Simulation summary

a-SiO₂ with a surface OH coverage of 4.1 per nm², reaction O-H* + MoOF4 → O-MoOF3* + HF at a full inhibitor layer of bis(dimethylamino)dimethylsilane (bound by SiMe2(NMe2)2 + H* → SiC4H12N* + C2H7N; 2.1 per nm²), 1.45 nm² cell, gas at 10 Pa
functional: transition-state theory on rev-vdW-DF2//r2SCAN+rVV10
remark: not checked against measurements; one patch of a glass that a learned potential made; the slab has a lower form; with estimated vibrations
log10 of the net rate per site in s⁻¹, ignoring competing reactions (250 °C): -4.6
log10 of the net rate per site in s⁻¹, ignoring competing reactions (400 °C): -3.8
log10 of the net rate per site in s⁻¹, ignoring competing reactions (550 °C): -3.3

a stack of monoclinic HfO2(001) on amorphous SiO2, interface 2
functional: TASK
remark: one small model of the interface; the same calculation in HSE06 missed its lab check
valence band offset (VBM of monoclinic HfO2 less that of amorphous SiO2): 0.54 eV
conduction band offset (CBM of amorphous SiO2 less that of monoclinic HfO2): 2.44 eV

monoclinic (P21/c) HfO2 with N on 9.38% of the anion sites and compensating vacancies on 4.69% of the O sites, stress-free, Hf32O55N6 cell
functional: LDA
mean static permittivity (at fixed strain): 18.3
lowest principal static permittivity (at fixed strain): 16.2
middle principal static permittivity (at fixed strain): 18.9
highest principal static permittivity (at fixed strain): 19.7

clean (0001) surface of ruthenium, reaction [C2H5S]* + Ru(tmm)(CO)3 → [C2H5S]Ru(tmm)(CO)2* + CO (Ru(tmm)(CO)3 = tricarbonyl(trimethylenemethane)ruthenium) at a full inhibitor layer of ethanethiol (bound by EtSH → C2H5S* + ½ H2; 6.3 per nm²), less one molecule per cell,, 1.57 nm² cell, gas at 10 Pa
functional: transition-state theory on optB88-vdW//r2SCAN+rVV10
remark: not checked against measurements; from a constrained structure, not a true saddle; other bonds change too; the top may be a constrained point on the way into the layer; with estimated vibrations
log10 of the rate constant of the reaction from the adsorbed state in s⁻¹ (250 °C): -14.3

SiCl₂F(ads) → SiClF(ads) + Cl(ads) on Si-terminated NbSi₂(10-12)
functional: rev-vdW-DF2
remark: not checked against measurements
reaction energy (each species adsorbed separately): -0.33 eV

pristine rhodium (111) substrate, surface Rh atom (bonded to 9 Rh, and to Br of the adsorbate; 0.1 Å above the adsorbate-free surface's top heavy atom) beside intact adsorbed HBr, coverage 1.01 per nm²
functional: r2SCAN+rVV10
remark: at best metastable, as a reacted form is lower
bond length Rh-Rh: 2.70 Å
bond length Rh-Br (to the adsorbate): 2.57 Å

one titanium atom on an unsupported 1H-MoTe₂ monolayer with a pair of tellurium vacancies stacked directly above one another in the two faces, at the transition state for passing through
functional: r2SCAN+rVV10
deformation energy of the sheet: 2.76 eV

polar orthorhombic (Pca21) Hf0.5Zr0.5O2 with Ge on 6.25% of the cation sites and Ti on 6.25% of the cation sites, stress-free, one quasi-random Hf14Zr14Ge2Ti2O64 cell, single domain, axis 1 the long one and 3 along the polarization as counted from fluorite
functional: PBEsol
remark: not checked against measurements; uncertain, as one strain is very soft
piezoelectric constant d31: -9.6 pm/V
piezoelectric constant d32: -2.4 pm/V
piezoelectric constant d15: -8.2 pm/V
piezoelectric constant d24: 11.6 pm/V